Formula  Case  Theory  Remark  Quadrupole coupling C_Q of ¹⁷O [MHz]
low-density a-InGaZnO4 (ρ = 5.53 g/cm³)  O atom (bonded to 1 In and 2 Ga at 1.85 to 2.20 Å), non-defective cell, melt-quench realization 3  HSE06 on r2SCAN geometries  such values missed their lab check; a learned potential made the glass  5.76